mBEEF predicts that a (11-20)-oriented FrKI2 surface [R-3m] (13.0 Å thick film) (remark: doubtful: it includes the strain energy of another functional's geometry) has a surface energy of 0.18 J/m².

HSEsol predicts that ScPd2Cu [I4/mmm] has a density of states within about 0.2 eV of the Fermi level of 0.253 states/eV per atom and a mean Fermi velocity of 8.218 10⁵ m/s.

Measurements on BiOBr (P4/nmm) find a band gap of 2.8 eV. HSE06+D3(BJ) predicts that PbFCl-type BiOBr has a computed widest gap near the Fermi level of 3.075 eV and a computed gap between filled and empty levels of 3.075 eV.

hybrid DFT (HSE06) predicts that a (001)-oriented La3Ni3Ge2 surface [Cmcm] (7.9 Å thick film) (remark: doubtful: it includes the strain energy of another functional's geometry) has a surface energy of 1.07 J/m².

PET-OMat-S (machine-learned potential) gives a (110)-oriented LiLuNiGe surface [F-43m] (4.3 Å thick film) a surface energy of 0.83 J/m².

HSE03 gives a (10-10)-oriented MgCu3Zn2 surface [P6_3/mmc] (3.6 Å thick film) a computed band gap of 0.00 eV.

LAK predicts that Be15FeCu16 [Fm-3m] has a density of states within about 0.4 eV of the Fermi level of 0.292 states/eV per atom, a spin polarisation near the Fermi level of -14.88 % and a largest spin moment on one atom of 2.963 μB.

PBEsol+DMFT gives A15 Mo3Si [Pm-3n] a largest lasting moment of a d shell in the paramagnet of 0.000 μB and a largest instantaneous moment of a d shell of 1.738 μB.